| compound | space group | system | method | remark | result |
|---|---|---|---|---|---|
| orthorhombic ZrSi₂CGe₂ | Imm2, No. 44 | (100) plane strained biaxially by +3% | v2-sregTM | - | density of states within about 0.2 eV of the Fermi level 0.316 states/eV per atom |
| rhombohedral Ga₄PAsSb₂ | R3m, No. 160 | at p = 4.5 GPa | MS-PBEl | - | density of states within about 0.2 eV of the Fermi level 0.020 states/eV per atom |
| tetragonal YCo₂Ge₂ | I4/mmm, No. 139 | - | AM05 | - | density of states within about 0.2 eV of the Fermi level 0.695 states/eV per atom |
| tetragonal Cu₂Si | P4/nmm, No. 129 | - | HSE | - | density of states within about 0.2 eV of the Fermi level 0.271 states/eV per atom |
| orthorhombic NbGa | Cmcm, No. 63 | (010) plane strained biaxially by -1.5% | TM | doubtful: the average over energy may be far from the value at the Fermi level itself, and can even change the other way | density of states within about 0.2 eV of the Fermi level 0.263 states/eV per atom |
| Cu3Au-type PtCu₃ | - | biaxially strained by +2.4% in the (001) plane, cell otherwise fixed | MS2 | - | density of states within about 0.2 eV of the Fermi level 0.524 states/eV per atom; mean Fermi velocity 5.268 10⁵ m/s |
| Zr3Ti3Ga2P | P-62m | - | r2SCAN+SOC | - | density of states within about 0.2 eV of the Fermi level 0.657 states/eV per atom |
| Hf6CNO | P312 | - | r2SCAN+SOC | - | density of states within about 0.2 eV of the Fermi level 0.600 states/eV per atom |